rev-vdW-DF2 gives adsorbed Ru(CH3C(CH)C(CH2)CH3)(CO)3 on the (0001) surface of ruthenium a shortest bond between an Ru atom of the adsorbate and an Ru atom of the surface of 2.63 angstrom, a nearest surface Ru distance from adsorbate C of 2.08 angstrom, a nearest surface Ru distance from adsorbate O of 2.20 angstrom, a r_max(Ru–C), adsorbate-internal bonds of 2.42 angstrom, an intramolecular C–H bond length of the adsorbed species of 1.15 angstrom and a longest carbon-carbon bond length in the adsorbate of 1.51 angstrom.